DFT results

Crystal & Symmetry & Case & Theory & Remark & Highest zone-center phonon frequency [cm-1] \\
\hline
MoWN$_2$ & #25 & +1.5% uniaxial strain along [010] & r²SCAN & without LO-TO splitting & 588 \\